adsorbate-free Cu(100), C atom (bonded to H and 2 C, and to Cu of the surface) of intact adsorbed acetylacetone (enol), coverage 0.99 per nm²
functional: r2SCAN on r2SCAN+rVV10 geometries
ground-state Bader charge of C: -0.21 e
final-state partial charge on C from Bader analysis, including the charge of the core hole: -1.26 e
increase in the adsorbate's Bader electron population with the core hole (an overestimate of the charge transfer): 0.78

amorphous HfO2 on an amorphous InGaZnO4 substrate, O atom (bonded to 1 Ga at 1.85 Å, 1 Zn at 1.96 Å and 1 In at 2.15 Å; 2.6 Å from the defect's centre; 5.2 Å into the amorphous InGaZnO4 from the interface) at an O vacancy (charge 0; 6.3 Å into the amorphous InGaZnO4 from the interface) in a stack
functional: r2SCAN ΔSCF on HSE06 geometries
remark: atoms' shifts narrowly missed their lab check; one small model of the interface; includes a wider rearrangement of the stack
O 1s core-electron binding energy shift (ΔCEBE), zeroed at the interior average of the amorphous InGaZnO4 film without the defect: -0.32 eV

bare Ru(0001), band of the antisymmetric deformation of CH3 bonded to Al (2 modes per cell) at the reacting site before the step AlMe2* → AlMe* + Me* (earlier: AlMe3 monomer dissociates at its bond to Me), 1.0 nm² cell
functional: r2SCAN+rVV10
remark: not checked against measurements; one Me had left the Al atom beforehand, which the equation doesn't show; other bonds also changed, which the equation doesn't show
IIR per cell (E ⊥ surface): 0.0 km/mol

vanadium on Mo's site beside O on Te's site in free-standing monolayer 2H-MoTe2
functional: r2SCAN+rVV10
remark: not checked against measurements
formation energy when neutral (from bcc V, O2 gas, bcc Mo and solid Te): -2.07 eV

zinc-blende GaAs (space group F-43m), Zn on Ga's site next to a vacancy of As, net spin 0 μB at charge 0 and 1 μB at charge -1, in a metastable form at charge 0
functional: r2SCAN meta-GGA
remark: one charge is never the lowest (negative U); this method missed its lab check
(-/0) defect level above the top of the valence band: 0.81 eV
(-/0) defect level below the bottom of the conduction band: 0.14 eV

Ir(EtCp)(cod) adsorbed on Ir(111) precovered with 5.6 CO per nm², 1.61 nm² cell, cod: 1,5-cyclooctadiene
functional: rev-vdW-DF2
net QTAIM charge on the adsorbate: 0.51 e
adsorption-induced work function change: -1.45 eV
highest harmonic wavenumber of the adsorbate: 3138 cm^-1

Si–Si scission by aqueous HF/H3O⁺ in Si(SiH3)2F-SiH3 (Si cluster model), 3 further explicit waters, etchant at 1 mol/L, its parts already together, associative path
functional: ωB97M-V/SMD//B3LYP-D4
remark: this method missed its lab check
electronic complexation energy (reactant complex minus separated reactants): -21.7 kJ mol⁻¹
ΔE_elec of TS1 (Si–F formation, 2 H transfers) vs. separated reactants: -12.3 kJ mol⁻¹
electronic energy of the adduct intermediate relative to the separated reactants: -17.3 kJ mol⁻¹
second-TS electronic energy referenced to the separated reactants, Si-Si breaks with 3 H transferred: 63.4 kJ mol⁻¹
electronic energy of the post-reaction complex with respect to the separated reactants: -131.4 kJ mol⁻¹

4H-SiC, point defect Al_C, 4H polytype, hexagonal (h) C site, charge +4, 1 unpaired electron, Al relaxed off the site, like an interstitial beside a vacancy
functional: DFT (PBEsol)
remark: rough, as its electronic state depends on the k-points; sensitive to a small gap between the defect's levels
on-site spring constant k_min of aluminum in the most compliant direction: 12.9 eV/Å²
intermediate principal on-site spring constant k_mid of aluminum: 20.1 eV/Å²
maximum principal value of the onsite force-constant tensor Φii of the aluminum atom: 21.2 eV/Å²

hexagonal Ti2AlN (space group P63/mmc), point defect Mn_Ti
functional: r2SCAN meta-GGA
QTAIM atomic charge q(Mn): 0.44 e
magnetic moment on the Mn atom: 3.29 μ_B
defect relaxation volume: -1.7 Å³
d_min(Mn-N): 2.12 Å
d_min(Mn-Al): 2.75 Å

pristine GaN(10-10), C atom (in CH3; bonded to 3 H, and to Ga of the surface) of reacted SiHMe3 (split into C2H7Si (on N) and CH3 (on Ga)), coverage 1.01 per nm²
functional: HSE06 ΔSCF on r2SCAN+rVV10 geometries
remark: not checked against measurements; other products may be lower
core-level C 1s binding-energy shift (relative to C bonded to 3 H and Si in gaseous SiHMe3): -1.44 eV

bare rutile SnO2(110), ordered monolayer of the sulfonic acid C12H26O3S (R-SO3H → RSO3* + H*, R = dodecyl, H* on a surface anion)
functional: BEEF-vdW on rev-vdW-DF2 geometries
remark: this kind of calculation missed its lab check; sensitive to the slab's thickness; at one density or more, not every molecule is bonded to the surface
surface density that minimises the energy per adsorbed molecule (2.33, 3.11 and 4.66 compared): 2.33 molecules/nm²

amorphous indium-gallium oxide (2:1 In:Ga), O atom (bonded to 2 In and 1 Ga; 3.40 Å from the defect) at interstitial H (charge -1; as H on metal; nearest metals In at 1.8 Å, In at 2.0 Å, Ga at 2.4 Å, Ga at 3.3 Å and Ga at 3.6 Å)
functional: HSE06 on r2SCAN geometries
remark: such values missed their lab check; a learned potential made the glass; usually not the lowest form at this charge
¹⁷O C_Q: 5.32 MHz

TaC (space group Fm-3m), in shear on (001) along [110], other stresses relaxed
functional: DFT (PBEsol)
remark: not checked against measurements; in r2SCAN an instability sets in before the peak
engineering shear strain γm corresponding to the stress maximum: 26.6 %

Se-site-doped 2H-MoSe2 (P63/mmc) with an atomic ratio Si/(Se + Si) of 2.08% (6.7×10²⁰ cm⁻³), bulk layered crystal, periodic array of neutral dopants, at the undoped r2SCAN+rVV10 lattice, no spin-orbit coupling
functional: r2SCAN on r2SCAN+rVV10 geometries
remark: not checked against measurements
VBM energy of the doped crystal relative to the pristine VBM, after alignment at the host cores: -0.053 eV
remaining spectral weight at the top of the valence band: 89 %
Si character at the top of the valence band: 1.1 %
ΔEC on doping (host-core aligned): 0.016 eV
retained spectral weight at the conduction band minimum (CBM): 95 %
proportion of the CBM wavefunction residing on Si: 0.1 %

amorphous gallium-zinc oxide (1:1 Ga:Zn), O atom (bonded to 2 Ga and 1 Zn; 1.53 Å from the defect) at interstitial H (charge +1; as a hydroxyl; nearest metals Zn at 2.3 Å, Ga at 2.3 Å, Zn at 2.4 Å, Ga at 2.6 Å and Ga at 2.6 Å)
functional: r2SCAN meta-GGA
remark: such values missed their lab check; a learned potential made the glass
¹⁷O C_Q: 3.54 MHz
ηQ: 0.55

Ta(CH3)3Cl2 + CH3CH2OH → Ta(CH3CH2O)(CH3)3Cl + HCl (gas-phase protonolysis)
functional: ωB97M-V//ωB97X-D3(BJ)
remark: this method missed its lab check on activation energies
ΔH‡ (298 K, singlet path, vs. separated reactants): 12.7 kJ mol⁻¹

short-circuited Ru(0001)/Hf0.5Zr0.5O2(111)/Ru(0001) capacitor with a polar Pca2_1 film, 6 cation planes thick, ordered alloy, hcp Ru strained to fit the film, abrupt single-domain model, polarization counted from cubic fluorite, with V in place of all the outermost cations and 1/2 O added for each outermost cation at its top interface
functional: PBEsol on r2SCAN+rVV10 geometries
remark: not checked against measurements; sensitive to spin
ferroelectric modulation of the two-interface mean electron barrier (P↑ minus P↓): 0.19 eV

RuCl4 on the C2H5-modified RuAl(100) slab (aluminum termination, initial C2H5 surface density 4.7 per nm²), 1.07 nm² cell
functional: r2SCAN+rVV10//rev-vdW-DF2
remark: the same calculation in rev-vdW-DF2 missed its lab check on clean surfaces; the layer rearranges into a higher form than its reference, and a lower one may exist; may be bound too weakly, as this method favours another spin
adsorption energy, with more negative values meaning stronger binding: -4.55 eV
adsorption energy relative to that on the clean surface (positive = destabilized): 2.50 eV

hydroxylated monoclinic ZrO2(-111), with 4.5 bridging OH per nm², reaction O-H* + Ta(NMe2)5 → O-Ta(NMe2)4* + HNMe2 (first ligand exchange), 1.33 nm² cell
functional: r2SCAN+rVV10
remark: charges from the smooth valence density
q_Bader(reacting O) at the TS: -1.35 e
q_Bader(reacting H) at the TS: 0.61 e
q_Bader(reacting Ta) at the TS: 2.70 e
q_Bader(reacting N) at the TS: -1.26 e

SiH3 adsorbed on Co/Si-terminated CoSi(100) precovered with 3.2 Me-amd per nm², 1.56 nm² cell, Me-amd: N,N'-dimethylacetamidinate
functional: rev-vdW-DF2
remark: the layer has a lower arrangement that the search missed
net QTAIM charge on the adsorbate: -0.16 e
adsorption-induced work function change: 0.30 eV
highest harmonic wavenumber of the adsorbate: 2073 cm^-1

adsorbate-free Mo(110), band of the antisymmetric C-H stretch of CH3 bonded to three Mo (the lower in wavenumber of 2 such; one mode per cell) at the reacting site before the step Me* + H* → CH4 (earlier: CH4 dissociates at a bond to H), 1.1 nm² cell
functional: DFT (PBEsol)
average bond length for the stretching mode: 1.136 Å

α-Al2O3 (space group R-3c), point defect Nb_Al, net spin 2 μB at charge 0 and 3 μB at charge -1
functional: r2SCAN meta-GGA
offset ΔQ of the potential energy curve minima for charge states 0 and -1: 1.05 amu^½ Å
maximum atomic displacement between charge states 0 and -1: 0.07 Å

V_O in a-In-Ga-Zn-O (In:Ga:Zn = 3:2:1), 174-atom sample no. 6
functional: HSE06 hybrid DFT
remark: a learned potential made the glass; not checked against measurements; corrected for the glass's own relaxation
percolation threshold energy for long-range hopping above the most stable site, charge state +2: 1.76 eV

hexagonal La2O3 (space group P-3m1), F_O–Al_La center, charge 0, spin 1/2, on the O site with 6 La at a mean 2.73 Å, about C1 symmetry, nucleus: O with 4 La at 2.33 to 2.39 Å, 2.39 Å from the atom with the most spin
functional: HSE06 hybrid DFT
remark: the cell is far too small for this state
smallest-magnitude principal value of the ¹⁷O hyperfine tensor: 1.80 MHz
intermediate-magnitude principal value of the ¹⁷O hyperfine tensor: 1.99 MHz
¹⁷O principal hyperfine coupling constant (largest in magnitude): -9.91 MHz
core contribution to the ¹⁷O Fermi contact term: 2.73 MHz